First-principles data

Task: estimate the DFT-PBEsol result for orthorhombic Zr4Nb4Bi3Sb (No. 38) (remark: doubtful: the cell and its end members may not have kept one structure).
Answer: mixing enthalpy with respect to I4/mmm ZrNbSb and I4/mmm ZrNbBi 4.61 meV/atom